DFT results

Mg₂ThSiN₄ (I4̄2m), start: r²SCAN by G₀W₀@r²SCAN => excess of the least direct gap over the band gap by G0W0 from r2SCAN 0.00 eV